r²SCAN gives Mg2CoRhGa3 (space group Cm) (1 + 1 superlattice) an electronic density of states near the Fermi level (within about 0.4 eV) of 0.445 states/eV per atom.